Formula	Case	Functional	Remark	Enthalpy change of the reaction at 298 K [eV]
conversion of 5 Mo(CO)6 and 3 SiH3N(CH3)2 gas molecules into one formula unit of solid Mo5Si3 plus 3 CH3NCH2, 30 CO and 6 H2 in the gas phase	-	ωB97M(2) with measured sublimation enthalpies and rev-vdW-DF2's formation energy of the solid	the same calculation in ωB97M-V missed its lab check	15.85
the reaction Ir(hfac)(CO)2(g) + 9/7 (CH3)3CNH2(g) → Ir(s) + 24/7 C2H2(g) + 9/7 HCN(g) + 4 CO(g) + 1/2 H2(g) + 6 HF(g)	hfac: hexafluoroacetylacetonate	ωB97M(2) with measured sublimation enthalpies	the same calculation in ωB97M-V missed its lab check	10.60
reaction Cu(P(CH3)3)Cp(g) + 1/3 (CH3)2NNH2(g) → Cu(s) + CpH(g) + P(CH3)3(g) + 1/3 CH3NCH2(g) + 1/6 N2(g)	-	CCSD(T) with measured sublimation enthalpies	-	0.25
the reaction MoCp2Cl2(g) + 10/3 N2O(g) → Mo(s) + 4/3 CpH(g) + 10/3 CO(g) + 10/3 N2(g) + 2 HCl(g)	-	ωB97M(2) with measured sublimation enthalpies	the same calculation in ωB97M-V missed its lab check	-6.35
conversion of one PtF6(g) with 3 N2H4(g) to Pt(s), releasing 3 NHNH(g) and 6 HF(g)	-	CCSD(T) with measured sublimation enthalpies	-	-8.35
WCl5(g) + 5/2 CH3CH2OH(g) → W(s) + 5/2 CH3CHO(g) + 5 HCl(g)	-	CCSD(T) with measured sublimation enthalpies	-	1.72
reaction Cu(hfac)(vtms)(g) + 3 Al(CH3)3(g) → CuAl2(s) + Al(hfac)(CH3)2(g) + vtms(g) + 7/3 CH3CCH(g) + 35/6 H2(g)	hfac: hexafluoroacetylacetonate, vtms: vinyltrimethylsilane, SiC5H12	CCSD(T) with measured sublimation enthalpies and rev-vdW-DF2's formation energy of the solid	-	3.76
reaction RhCp(CO)2(g) + 29/4 O2(g) → Rh(s) + 7 CO2(g) + 5/2 H2O(g)	-	CCSD(T) with measured sublimation enthalpies	-	-32.94
the reaction 2 Ni(CH2CHCH2)Cp(g) + 101/14 Al(CH3)3(g) → Ni2Al3(s) + 2 Al(CH3)2Cp(g) + 31/14 AlCp(g) + 11/14 H2(g) + 88/7 CH4(g)	-	CCSD(T) with measured sublimation enthalpies and rev-vdW-DF2's formation energy of the solid	-	-6.57
reaction Ru(acac)3(g) + 2 CH3OH(g) → Ru(s) + Hacac(g) + 9/2 CH3CHO(g) + 3/2 CH2CO(g)	Hacac: acetylacetone (enol), acac: acetylacetonate	ωB97M(2) with measured sublimation enthalpies	the same calculation in ωB97M-V missed its lab check	2.79
reaction ScCp3(g) + SiHCl3(g) + 5/2 H2(g) → ScSi(s) + 3 CpH(g) + 3 HCl(g)	-	ωB97M-V with measured sublimation enthalpies and rev-vdW-DF2's formation energy of the solid	this method missed its lab check	3.89
reaction 5 TiCpCl3(g) + 27 SiHCl3(g) → Ti5Si3(s) + 24 SiCl4(g) + 5 CpH(g) + 11 H2(g)	-	ωB97M-V with measured sublimation enthalpies and rev-vdW-DF2's formation energy of the solid	this method missed its lab check	1.95
the reaction Ni(CH2CHCH2)Cp(g) → Ni(s) + CpH(g) + 1/2 CH2CHCHCH2(g) + 1/2 C2H2(g)	-	CCSD(T) with measured sublimation enthalpies	-	1.09
reaction Ti(CH3)2Cp2(g) + 2 SiH4(g) → TiSi2(s) + 4 C2H2(g) + 4 CH4(g)	-	CCSD(T) with measured sublimation enthalpies and rev-vdW-DF2's formation energy of the solid	-	3.70
the reaction Co(EtCp)2(g) + 14 NH3(g) → Co(s) + 14 HCN(g) + 23 H2(g)	-	ωB97M-V with measured sublimation enthalpies	this method missed its lab check	25.46
reaction Ni(acac)2(g) + SiCl4(g) + 5 H2(g) → NiSi(s) + 2 CH2CHCHCCH2(g) + 4 HCl(g) + 4 H2O(g)	acac: acetylacetonate	CCSD(T) with measured sublimation enthalpies and rev-vdW-DF2's formation energy of the solid	-	4.81